Computed values

crystal  symmetry  system  functional  remark  result
beta-Si₃N₄  -  complex formed by nitrogen-site carbon and silicon-site boron, charge +1, C1 symmetry, local vibrational mode: the 2nd highest of 3  r²SCAN  may lie within the host's longitudinal optical band  share of the mode's kinetic energy (on the defect's B) 0.33; share of the mode's kinetic energy (on an N 1.49 Å from the defect's B) 0.09; share of the mode's kinetic energy (on an N 1.50 Å from the defect's B) 0.08; share of the mode's kinetic energy (on an N 1.48 Å from the defect's B) 0.04; angle of the motion from the c axis (for the defect's B) 9 degrees
gaseous [CuBr]2  -  name: copper monobromide dimer  ωB97M-V without VV10//ωB97X-D3(BJ)  -  dipole moment 0.00 D
amorphous InGaZnO₄  -  O atom (bonded to 2 In and 1 Zn at 1.93 to 2.12 Å), undefected host, quenched structure no. 2  r²SCAN  such values missed their lab check; a learned potential made the glass  quadrupole coupling C_Q of ¹⁷O 5.15 MHz; field-gradient asymmetry η 0.26
a-Al₂O₃/a-SiO₂ stack  -  O vacancy with added H (charge +1; 0.3 Å into the amorphous Al2O3 from the interface; nearest its centre are H at 0.0 Å, Si at 1.5 Å and O at 2.5 Å) in a stack  PBEsol on HSE06 geometries  atoms' shifts narrowly missed their lab check; one small model of the interface; includes a wider rearrangement of the stack  initial-state Al 2p binding-energy shift caused by the defect (one atom 2.9 Å from the defect's centre) 1.32 eV; initial-state Si 2p binding-energy shift caused by the defect (one atom 3.0 Å from the defect's centre) 0.39 eV; initial-state O 1s binding-energy shift caused by the defect (one atom 3.0 Å from the defect's centre) 0.26 eV; initial-state Al 2p binding-energy shift caused by the defect (one atom 3.4 Å from the defect's centre) 0.42 eV; initial-state O 1s binding-energy shift caused by the defect (one atom 3.4 Å from the defect's centre) 1.43 eV; initial-state Al 2p binding-energy shift caused by the defect (one atom 3.6 Å from the defect's centre) 0.30 eV
gas-phase reaction Ge(SiMe3)4 → Ge(SiMe3)3 + SiMe3  -  -  ωB97M(2)//PBE0-D3(BJ)  -  bond dissociation enthalpy at 298 K 317.8 kJ/mol
zinc-blende GaAs  No. 216  complex formed by a vacant arsenic site and arsenic-site nitrogen, charge 0, spin 1/2, about C1 symmetry, nucleus: Ga with 1 N at 2.04 Å and 3 As at 2.49 to 2.50 Å, 3.41 Å from the atom with the most spin  DD-PBE0 on HSE06 geometries  this charge is never the stable one  net spin on the atom (in its Voronoi cell) 0.016 electrons
intermediate of the aqueous Si(OH)₃-OSiH₃ + HF₂⁻ reaction (Si–O cleavage, SiO₂ cluster model)  -  3 further explicit waters, etchant at 1 mol/L, associative path; at this point: adduct  ωB97M-V/SMD//B3LYP-D4  -  Si-O Wiberg bond order (bond to the leaving group) 0.57; intrinsic atomic orbital charge on the central Si 1.90 e; intrinsic atomic orbital charge on the leaving O -1.05 e; Si-F Wiberg bond order (new bond) 0.47
reaction MoO2Cl2(g) + CH3OH(g) → Mo(s) + CO2(g) + 2 HCl(g) + H2O(g)  -  -  r²SCAN+rVV10//rev-vdW-DF2  this method missed its lab check, putting depositions too far uphill  electronic reaction energy 1.36 eV; reaction free energy with each gas at 1 bar (200 °C) 0.04 eV; reaction free energy with each gas at 1 bar (300 °C) -0.20 eV; reaction free energy with each gas at 1 bar (400 °C) -0.44 eV
8-formula-unit perovskite CaTiO₃ cell containing 1 Y and 1 Ta in place of Ti atoms  -  lowest-energy config. found, stress = 0, SG P1, pseudocubic a ≤ b ≤ c  PBEsol  not checked against measurements  lattice constant a 3.853 Å; lattice constant b 3.856 Å; lattice constant c 3.887 Å; volume per formula unit 57.74 Å³; mean bond angle at the anions that join octahedra 150.3 degrees; largest deviation of a cell angle from 90° 1.5 degrees
gaseous Si(OEt)  -  name: ethoxosilicon  B2GP-PLYP-D3(BJ)//ωB97X-D3(BJ)  not checked against measurements  vertical ionization energy 6.56 eV; adiabatic ionization energy 6.03 eV; vertical electron affinity 0.22 eV; adiabatic electron affinity 0.37 eV; anion vertical detachment energy 0.49 eV
a-MgSiO₃  -  reaction Mg-O + H2O → Mg-OH + H-O of one molecule with one Mg-O bond, at one 1.91 Å bond picked for a low transition state, with the attacked Mg bonded to 5 O, and the leaving O to 1 Si and 2 Mg at angles of 88° and 170° to the bond, in the product  r²SCAN+rVV10  a learned potential made the glass; other bonds change too; the attacked bond doesn't fully break  distance from the attacked Mg to the leaving O 2.15 Å; distance from the attacked Mg to the molecule's O 2.00 Å; distance from the molecule's O to the transferred H 2.83 Å; distance from the leaving O to the transferred H 0.98 Å
W  No. 229  free-standing [100] NW (diameter 1.27 nm), periodic cell of 25 atoms, current parallel to the wire, at 300 K  PBEsol on rescaled r²SCAN geometries  not checked against measurements  ballistic conductance 18.5 G₀; ballistic conductance per cross-sectional area 1.15 ×10¹⁵ S/m²; ratio to the bulk's ballistic conductance per area 1.16; ratio to the bulk's conductivity (at the same constant relaxation time) 0.862
the gas-phase dissociative ionization e⁻ + C2H5Br → CH2BrCH2 + H⁺ + 2 e⁻  -  parent molecule: bromoethane  ωB97M-V//ωB97X-D3(BJ)  -  thermochemical threshold energy at 0 K 17.66 eV
TiSi₂ (Strukturbericht C54), (011) twin boundary, Cl on Ti site  -  A = 1.13 nm² per solute, unit cell set with c > b > a  RPBE  not checked against measurements  Rice-Wang change in the work of separation per solute atom (negative if embrittling) (solute at its most stable site on either fracture surface) -4.58 eV
P21/c monoclinic phase of ZrO₂ with Ba dopants at 9.38% of cation sites and charge-neutralizing O vacancies at 4.69% of sites  -  0 GPa, Zr₂₉Ba₃O₆₁ quasirandom supercell, single configuration  LDA  -  mean static permittivity (at fixed strain) 20.0; lowest principal static permittivity (at fixed strain) 16.8; middle principal static permittivity (at fixed strain) 21.2; highest principal static permittivity (at fixed strain) 21.9
gaseous Si(allyl)(OMe)3  -  name: (allyl)trimethoxysilane  ωB97X-D3(BJ)  -  shortest Si-C distance (center to ligand) 1.861 Å; longest Si-C distance (center to ligand) 3.722 Å; shortest Si-O distance (center to ligand) 1.630 Å; longest Si-O distance (center to ligand) 1.645 Å; smallest O-Si-O angle 106 degrees; largest O-Si-O angle 112 degrees